Computed values

Within HSE12s, a (101)-oriented surface of Ti2Ru3Ga (space group P4/mmm) (11.5 Å film) is found to have a theoretical energy band gap of 0.0 eV.

ZrTiSe4 (space group P2/m) was studied in GAM, where its near-Fermi-level density of states (DOS, window half-width ≈ 0.4 eV) equals 0.289 states/eV per atom.